Mg$_{3}$F$_{2}$Br$_{4}$ (space group #139), S substituting for Br ($\mathrm{S_{Br}}$), 1 out of 16 by r2SCAN meta-GGA (remark: doubtful: it includes the strain energy of another functional's geometry) -> substitution energy 2.2 eV
HfSSe (space group #156), two-dimensional crystal, 2 layers thick by HSE06@PBE -> ionization potential 6.2 eV